First-principles data

Formula, Case, Method, ΔE_sub [eV]
β-lead dioxide, "gold at the lead position (Au_Pb), on 1 of 8 sublattice sites", vdW-DF2, 2.97